DFT results

Co2Pt7 [Fmmm] / EAM (force field) / wavenumber of the lowest-lying optical phonon at the Brillouin zone centre (negative if imaginary): 80.96 1/cm
Au7Ni3 [C2/m] / MACE-MPA-0 (machine-learned potential) / wavenumber of the lowest-lying optical phonon at the Brillouin zone centre (negative if imaginary): 40.54 1/cm
α-magnesium / GGA-PBEsol / wavenumber of the lowest-lying optical phonon at the Brillouin zone centre (negative if imaginary): 126.7 1/cm
MgCdZn2Se2S2 [Cm] / PET-OMat-S+D3(BJ) (machine-learned potential) / wavenumber of the lowest-lying optical phonon at the Brillouin zone centre (negative if imaginary): 36.27 1/cm
BaHgSb2 [P4/nmm] / MACE-MPA-0 (machine-learned potential) (remark: doubtful: it relaxed to a cell whose proportions differ from the given one's by over 8%) / wavenumber of the lowest-lying optical phonon at the Brillouin zone centre (negative if imaginary): -103.6 1/cm
RuCoGe2Si2 [R-3m] / SevenNet-l3i5 (machine-learned potential) / wavenumber of the lowest-lying optical phonon at the Brillouin zone centre (negative if imaginary): 110.2 1/cm
Zr7Mo [P4/mmm] / SevenNet-0 (machine-learned potential) / wavenumber of the lowest-lying optical phonon at the Brillouin zone centre (negative if imaginary): 25.95 1/cm
WRu2Ni3Al4 [P4mm] / SevenNet-0 (machine-learned potential) / wavenumber of the lowest-lying optical phonon at the Brillouin zone centre (negative if imaginary): 59.56 1/cm
Al2CS [I-42d] / GGA-PBEsol / wavenumber of the lowest-lying optical phonon at the Brillouin zone centre (negative if imaginary): 183.4 1/cm / average electronic part of the relative permittivity: 6.703 / polarization-averaged long-wavelength refractive index: 2.589
KClF6 [R-3m] / PET-MAD-S 1.6 (machine-learned potential) / wavenumber of the lowest-lying optical phonon at the Brillouin zone centre (negative if imaginary): -54.99 1/cm
2H-LiTaS2 / SevenNet-0 (machine-learned potential) / wavenumber of the lowest-lying optical phonon at the Brillouin zone centre (negative if imaginary): 31.47 1/cm
C7H5IO2 [P21] / HSE06+D3(BJ) / wavenumber of the lowest-lying optical phonon at the Brillouin zone centre (negative if imaginary): 26.34 1/cm
MoRu6Co [Cmm2] / MACE-MPA-0 (machine-learned potential) / wavenumber of the lowest-lying optical phonon at the Brillouin zone centre (negative if imaginary): 113.4 1/cm
Lu4FeCd3 [P4/mmm] / GGA-PBEsol / wavenumber of the lowest-lying optical phonon at the Brillouin zone centre (negative if imaginary): 42.24 1/cm
KNbN2 [Fd-3m] / PET-MAD-S 1.6+D3(BJ) (machine-learned potential) / wavenumber of the lowest-lying optical phonon at the Brillouin zone centre (negative if imaginary): -182.6 1/cm
RbVCl6 [C2/m] / GGA-PBEsol / wavenumber of the lowest-lying optical phonon at the Brillouin zone centre (negative if imaginary): 39.92 1/cm